{"formula": "In2SeS", "sg": "P63mc", "case": "two-dimensional crystal, 1 layer thick", "xc": "HSE06@PBE", "calculated minimum direct band gap [eV]": 2.534}
{"formula": "TaNbMo3", "sg": "R3m", "xc": "GGA-PBE", "formation energy [eV atom⁻¹]": -0.14}
{"formula": "Ba3ZrTi2O9", "sg": "P-3m1", "xc": "GGA-PBEsol", "mean atomic volume [Å3/atom]": 13.2}
{"formula": "Cd3Se2Te (11-20) surface", "sg": "P3m1", "case": "thickness t = 4.5 Å", "xc": "LDA", "calculated band gap Eg [eV]": 1.91}
{"formula": "Zn2Al3", "sg": "Immm", "case": "(001) surface, 14.1 Å film", "xc": "optB88-vdW", "density of states within about 0.2 eV of the Fermi energy [states/eV per atom]": 0.343}
{"formula": "Ga3Sc2AlP6", "sg": "P31m", "xc": "GGA-PBEsol", "mean atomic volume [Å3/atom]": 22.0}
{"formula": "Ga3AlP4", "sg": "Pmm2", "case": "Ga_i×, cell size N_atoms = 32", "xc": "GGA-PBEsol", "maximum host-atom displacement [Å]": 0.266}
{"formula": "tetragonal barium dioxide (0 0 1) surface", "case": "thickness t = 13.7 Å", "xc": "GGA-PBE", "ionization energy [eV]": 4.42}
{"formula": "wurtzite ZnO", "sg": "P63mc", "case": "neutral O interstitial, 36-atom cell, Zn-rich", "xc": "GGA-PBE", "E_form [eV]": 4.69}
{"formula": "Zn2SeTe", "sg": "P3m1", "case": "Zn_Te×, cell size N_atoms = 36", "xc": "PBE0@PBE", "calculated widest DOS gap near the Fermi level EF [eV]": 1.829, "calculated energy of the lowest unoccupied state relative to the highest occupied state [eV]": 1.829, "experiment": "undoped ZnSe0.5Te0.5 (alloy, F-43m): band gap 2.12 eV"}
{"formula": "Sn3S2Se4", "sg": "Cm", "case": "sheet, 1 layer", "xc": "PBE+D3(BJ)", "remark": "doubtful", "ionization energy [eV]": 5.94}
{"formula": "cesium calcium tribromide", "sg": "P63/mmc", "xc": "MACE-MPA-0 (machine-learned potential)", "formation energy [eV atom⁻¹]": -2.13}
{"formula": "Y3TiCd5Si6", "sg": "P31m", "xc": "GGA-PBEsol", "mass density [g/cm³]": 5.393, "average nearest-neighbor distance ⟨dNN⟩ [Å]": 2.638, "length of lattice vector a [Å]": 7.396, "c-axis length [Å]": 6.795, "average distance d_avg from Ti to the 7 nearest atoms [Å]": 2.745, "average distance d_avg from Cd to the 7 nearest atoms [Å]": 2.856}
{"formula": "SiGe", "sg": "P63mc", "case": "Sb substituting for Si (site 2 of 2), 1 in 16", "xc": "WC", "calculated energy of the lowest unoccupied state relative to the highest occupied state [eV]": 0.000}
{"formula": "sodium tetrachlorobismuthate", "sg": "C2/m", "xc": "LDA", "Voigt–Reuss–Hill shear modulus [GPa]": 9.62, "polycrystalline Young's modulus (Hill) [GPa]": 25.14, "νH": 0.307}
{"formula": "MgZnSnO4", "sg": "Pmc21", "xc": "GGA-PBE", "mean atomic volume [Å3/atom]": 12.0}
{"formula": "HfSiC2", "sg": "P3m1", "case": "Al_Si (site 1 of 2), 1 out of 18", "xc": "r²SCAN", "ΔE_sub [eV]": 1.04}
{"formula": "W2Mo5", "sg": "C2/m", "xc": "EAM (force field)", "Voigt–Reuss–Hill shear modulus [GPa]": 133.0, "polycrystalline Young's modulus (Hill) [GPa]": 346.4}
{"formula": "NbW2C2N", "sg": "P3m1", "case": "O_N, 1 out of 4", "xc": "BLYP", "remark": "doubtful: it includes the strain energy of another functional's geometry", "ΔE_sub [eV]": -0.92}
{"formula": "InGa3S4", "sg": "P3m1", "case": "V_S× (site 3 of 4), cell size N_atoms = 32", "xc": "PBE+D3(BJ)", "average nearest-neighbor outward relaxation at the defect site [Å]": -0.162, "maximum host-atom displacement [Å]": 0.164}
{"formula": "HfMoP2 (0 1 0) surface", "sg": "Imm2", "case": "thickness t = 6.8 Å", "xc": "GGA-PBE", "WF [eV]": 4.59}
{"formula": "Ga2TeSe", "sg": "P63mc", "case": "two-dimensional crystal, 1 layer thick", "xc": "r²SCAN+D3(BJ)", "remark": "doubtful", "conduction band minimum below the vacuum level [eV]": 3.64}
{"formula": "monoclinic KO3Cl (0 1 0) surface", "case": "thickness t = 5.6 Å", "xc": "r²SCAN", "surface energy σ [J m-2]": 0.23}
{"formula": "Zn8S6SeTe", "sg": "Cm", "xc": "GGA-PBEsol", "direction-averaged hole mass mh (harmonic mean) [mₑ]": 0.344}